{"formula": "SiClI3 adsorbed on Si-terminated tetragonal MoSi2(112)", "xc": "rev-vdW-DF2", "remark": "an adsorbate has partly split", "d_min(I–Si), adsorbate I to surface Si [Å]": 2.58, "chlorine–silicon bond length in the adsorbate [Å]": 2.13, "largest Si-I bond length inside the adsorbate [Å]": 3.12}
{"formula": "Ce-doped HfO2 in the polar Pca2₁ phase, 12.5% of cation sites, with the dopants aggregated on neighbouring sites", "case": "Hf28Ce4O64 cell at zero stress, coherent polarization reversal in which polar layers become spacers and vice versa", "xc": "r2SCAN+rVV10", "mean anion displacement between the two polarization states, relative to the cations [Å]": 0.531, "Z* of an anion averaged over its travel [e]": -1.93}